First-principles data

crystal; case; functional; remark; ¹⁷O C_Q [MHz]
In-Ga-Zn oxide (amorphous, 3:1:1 metal atomic ratio); "O atom (bonded to 1 In, 1 Ga and 1 Zn; 3.89 Å from the defect) at interstitial H (charge -1; as H on metal; nearest metals Ga at 1.8 Å, In at 1.9 Å, Zn at 3.0 Å, In at 3.4 Å and In at 3.4 Å)"; HSE06 on r²SCAN geometries; "such values missed their lab check; a learned potential made the glass; usually not the lowest form at this charge"; 5.43